| Crystal | Symmetry | Case | Theory | Remark | Result |
|---|---|---|---|---|---|
| AgBS2 | No. 15 | (001) facet, 11.6 Å thick layer | HSEsol | - | CBM depth below vacuum 3.77 eV |
| AgAl | P3m1 | Zn substituting for Al (site 1 of 3), 16.7% Zn | HSEsol | - | near-Fermi-level density of states (DOS, window half-width ≈ 0.4 eV) 0.248 states/eV per atom |
| In2Al10P4Bi3As5 | P1 | - | PBEsol | - | average nearest-neighbor distance around As (CN = 4) 2.497 angstrom |
| Au3Ag4 | C2/m | - | r²SCAN | - | near-Fermi-level density of states (DOS, window half-width ≈ 0.2 eV) 0.255 states/eV per atom |
| Ru6GeSi5 | Pmmm | - | r²SCAN | - | unit-cell parameter a 2.928 angstrom; cell parameter along the b axis 5.862 angstrom; c-axis length 8.787 angstrom |
| YRh2NiB | P2/m | Ga substituting for B, 1 in 6 | HSE06 | - | substitution energy 1.88 eV |
| Pb4Ca2Te2Se3S | No. 47 | - | r2SCAN-L | - | E_onset (α = 10 μm⁻¹) 1.868 eV; optical reflectivity at a wavelength of 589 nm 43.01 %; 589 nm refractive index 4.595; k (589 nm) 0.973; 193 nm refractive index 0.855; k (193 nm) 1.735 |
| MnAsSe4 | - | 2D sheet | r²SCAN | - | near-Fermi-level density of states (DOS, window half-width ≈ 0.4 eV) 0.284 states/eV per atom; spin polarization near the Fermi level 5.55 %; largest single-site spin moment (m_max) 3.127 μ_B |
| La6PtSe5 | C2/m | neutral O interstitial, 36-atom cell, from the pure elements | r²SCAN | - | E_f -4.42 eV |
| BiLa2O2 | No. 139 | Sr_{Bi}, 1/5 substitution | r²SCAN | - | near-Fermi-level density of states (DOS, window half-width ≈ 0.4 eV) 0.056 states/eV per atom |
| Zr3HfTi2Ge2P | Amm2 | - | PBEsol | - | theoretical VBM–CBM gap 0.00 eV |
| Au3PtSc4 | No. 47 | neutral V_{Sc} (next to 8 Au), 32-atom host supercell | PBEsol | - | near-Fermi-level density of states (DOS, window half-width ≈ 0.4 eV) 0.708 states/eV per atom |
| AlY2CaO | No. 123 | - | HSE06 | - | c33 136.1 GPa; c44 61.05 GPa; ν_H 0.201; aggregate compressional wave velocity V_P 6.158 km s⁻¹; S-wave velocity of the polycrystalline material 3.768 km s⁻¹; θ_D from the mean sound velocity 447.1 K |
| Rb2PdF2Cl2 | Pmm2 | neutral F vacancy, 28-atom cell | DD-r2SCANH | - | theoretical HOMO-LUMO energy gap ΔE_HL 4.722 eV; total magnetic moment per cell 1 μ_B; largest single-site spin moment (m_max) 0.686 μ_B |
| Sc4Y2As3Te3 | No. 2 | - | HSE06 | - | volume per atom 24.1 Å3/atom |
| BiSn5Sb4 | No. 69 | In_{Sn} (next to 1 Bi and 5 Sb), 1/15 substitution | SG4 | doubtful: it includes the strain energy of another functional's geometry | substitution energy 0.11 eV |